Computed values

With HSE06-D3(BJ)//r2SCAN+rVV10, we obtain for the reaction O-AlMe(OiPr)* + H2O → O-Al(OH)(OiPr)* + CH4 (co-reactant's ligand exchange; following O-H* + AlMe2(OiPr) → O-AlMe(OiPr)* + CH4; the grafted Al is bonded to one O and one OH of the surface) on hydroxylated α-Al2O3(0001) with 15.3 bridging OH/nm² (1.37 nm² cell) (remark: not checked against measurements) an E_rxn at the most stable site found (separated products vs. separated reactants) of -1.63 eV.